Calculated properties

triclinic C$_{8}$H$_{10}$BrNO [P$\bar{1}$, #2] was studied in HSE06, where its calculated minimum direct band gap equals 3.71 eV and its calculated energy gap including spin-orbit interaction equals 3.60 eV.
orthorhombic Ba$_{7}$Ga$_{4}$As$_{9}$ [Pmmn, #59] was studied in r2SCAN+rVV10, where its avg. Bader vol. (Ba) equals 28.6 Å³, its avg. Bader vol. (Ga) equals 16.4 Å³ and its avg. Bader vol. (As) equals 35.7 Å³.